First-principles data

Compound, Functional, Remark, "E_f [reference phases: Ru(s), CH4(g), H2(g)] [eV]"
Ru(CH2C(CH)CH2) adsorbed on Ru/Si-terminated CsCl-type RuSi(110), rev-vdW-DF2, this method missed its lab check, 4.96